crystal; symmetry; method; magnetic moment [μB/atom]
K4Ni2O5; P21/c, monoclinic; PBE+U; 0.0